First-principles data

- bare RuAl (110) substrate, surface Ru atom (bonded to 6 Al and 4 Ru, and to I of the adsorbate; 0.1 Å above the adsorbate-free surface's top heavy atom; one of 6 alike) beside intact adsorbed HfI4, adsorbed at a surface density of 1.00 × 10¹⁴ per cm²: RPBE ΔSCF on r2SCAN+rVV10 geometries (remark: its lab check passed, but had no case like this; partly dissociated, with a bond stretched by over 18%) ruthenium 3d5/2 core-electron binding energy shift (ΔCEBE) from the same level in the substrate -0.11 eV